Calculated properties

Q: What does HSE06 ΔSCF on r2SCAN+rVV10 geometries give for a surface Ti atom (bonded to 5 O, and to S of the adsorbate; 2.6 Å below the adsorbate-free surface's top heavy atom) beside intact adsorbed EtSH on chlorinated rutile TiO2(110), with 2.6 terminal Cl and 2.6 bridging Cl per nm² (coverage 0.87 per nm²) (remark: its lab check passed, but had no case like this; its calibration, in a metal, may not carry over; less sure, as electrons probably drifted into a level that the hole pulls down; less sure for a transition metal in a compound)?
A: The Ti 2p3/2 core-level binding energy (CLBE, from the surface's pre-adsorption vacuum level, aligned to one measured peak) is 464.52 eV.